First-principles data

With AM05, we obtain for PbMnWO6 (P312, no. 149) (spins parallel) a largest spin moment on one atom of 2.617 μB.

Calculations on Sr2CoZnO2S2 (P3m1) (on the lattice of Sr2CoZnO2Se2) with DFT-LDA yield a largest spin moment on one atom of 2.328 μB.

With r2SCAN-L, we obtain for MnGeBr4 (C2/m, no. 12) (on the lattice of MnGeCl4) a largest spin moment on one atom of 4.439 μB.

Calculations on BaLaFe4O7 (I-4, no. 82) with HSE06 hybrid DFT yield a largest spin moment on one atom of 3.786 μB.

With GGA-PBEsol, we obtain for RbCrVCl6 (P-31c, no. 163) a largest spin moment on one atom of 2.923 μB.

Calculations on Rb2NaHoF6 (I4/m, no. 87) with HSE06 hybrid DFT yield a largest spin moment on one atom of 3.928 μB.

With GGA-PBEsol, we obtain for Gd2MoO6 (I-42m) (at 12 GPa) a largest spin moment on one atom of 6.774 μB.

Calculations on VCrO2 (R-3m, no. 166) (spins up-up-down) with vdW-DF2 yield a largest spin moment on one atom of 2.826 μB and an energy relative to the parallel start of -174.4 meV per Cr atom.

With TASK, we obtain for CaVO2 (C2/m) a largest spin moment on one atom of 2.602 μB.

Calculations on HoBi2O4I (P4/mmm, no. 123) with mBEEF yield a largest spin moment on one atom of 3.830 μB.

With GGA-PBEsol, we obtain for Cs3CrO8 (I-42m) a largest spin moment on one atom of 1.100 μB and a median energy of the optical transitions of 8.521 eV.

With GGA-PBEsol, we obtain for Eu2Zn7Al (P-4m2, no. 115) (-1% uniaxial strain along [110]) a largest spin moment on one atom of 6.723 μB, an energy relative to the unstrained cell of 0.369 meV/atom and a uniaxial stress, positive in tension of -0.652 GPa.